## DyPt3B in P4mm
r²SCAN results
DOS at EF: 0.16 per eV per atom

## ScAlGe in Pnma
r²SCAN results
Ge 4p orbital occupancy per atom: 3.1
occupied Ge 4p band center relative to the Fermi level: -3.97 eV